Computed values

crystal	symmetry	functional	remark	energy difference ΔE with respect to the P1 phase [meV per atom]
SeO2 (selenious anhydride)	P4_2/mnm	rev-vdW-DF2	doubtful	266.9
stishovite (silicon(IV) oxide)	-	LDA	doubtful: it includes the strain energy of another functional's geometry	-51.08